At the rev-vdW-DF2 level, the band of the Si-O stretch of O bonded to Ga and Si (mixed with the Ga-O stretch of O bonded to Ga and Si; one mode per cell) at the reacting site before the step Ga-O-H* + HfCl4 → Ga-O-HfCl3* + HCl (earlier: GaMe3 binds at O-H and loses Me as CH4, then H2O replaces the grafted group's Me with OH, releasing CH4 (twice)) on α-cristobalite SiO2(101) with 4.9 single silanols per nm² (1.6 nm² cell) (remark: such values missed their lab check in r2SCAN+rVV10) shows a vibrational frequency in the harmonic approximation of 1029 cm^-1.